Simulation summary

HSE06 predicts that hexagonal SnTmZn [P6<sub>3</sub>/mmc] has a density of states within about 0.2 eV of the Fermi level of 0.232 states/eV per atom, a spin polarisation near the Fermi level of -21.49 % and a largest spin moment on one atom of 1.047 μB. LDA gives hexagonal Ni<sub>7</sub>Ta [P-6m2] a density of states within about 0.2 eV of the Fermi level of 1.306 states/eV per atom. vdW-DF predicts that trigonal S<sub>2</sub>Se<sub>2</sub>Sn<sub>3</sub>Te<sub>2</sub> [P3m1] (using the Pt<sub>3</sub>S<sub>2</sub>Se<sub>2</sub>Te<sub>2</sub> cell parameters) has a density of states within about 0.2 eV of the Fermi level of 0.278 states/eV per atom. rev-vdW-DF2 gives tetragonal Pd<sub>4</sub>Pt<sub>2</sub>TiZr [P4/mmm] a density of states within about 0.2 eV of the Fermi level of 0.401 states/eV per atom. MS-B86bl predicts that tetragonal GaNa<sub>3</sub> [P4/mmm] has a density of states within about 0.2 eV of the Fermi level of 0.568 states/eV per atom and a mean Fermi velocity of 6.555 10⁵ m/s. r2SCAN predicts that hexagonal InPbSb [P6<sub>3</sub>mc] (ε<sub>biax</sub> = +1.5% in the (0001) plane) (remark: doubtful) has a density of states within about 0.2 eV of the Fermi level of 0.361 states/eV per atom. When SnAu (δ, P63/mmc) is measured, the Young's modulus is 87 GPa (bulk specimen, nanoindentation) and the Poisson's ratio is 0.3 (bulk specimen, resonance). PBEsol predicts that SnAu [R-3m] has a density of states within about 0.2 eV of the Fermi level of 0.413 states/eV per atom, a mean Fermi velocity of 13.53 10⁵ m/s, a shear modulus (Hill average) of 15.72 GPa, a Young's modulus (Hill average) of 43.91 GPa, an energy relative to the P63/mmc structure of 57.30 meV/atom and a Poisson's ratio (Hill average) of 0.397. TASK predicts that MoRu4Co3 [Cmm2] (at 1.5 GPa) (remark: doubtful) has a density of states within about 0.2 eV of the Fermi level of 0.933 states/eV per atom, a spin polarisation near the Fermi level of -9.53 % and a largest spin moment on one atom of 1.663 μB.